Computed values

[r2SCAN+rVV10] BaH₈Mg₂Ni (No. 164): calculated bandgap = 0.0 eV
[HSE] Tl2HfS3 (P21/m): calculated bandgap = 1.4 eV
[r²SCAN] Cd₂Pd₂Sr (No. 139): calculated bandgap = 0.0 eV
[HSE06+D3] BrCdHS (No. 186): calculated bandgap = 3.7 eV